LaCuAg3Si2 (space group Amm2), +3% biaxial strain in the (001) plane / r2SCAN meta-GGA / longest distance from Ag to its first shell of neighbours 3.102 Å / strain normal to the (001) plane -3.504 %